Computed values

## Ru2NiAl3 in #123
r²SCAN results
minimum optical phonon frequency ω_min at the Γ point (imaginary modes negative): 126.8 cm^-1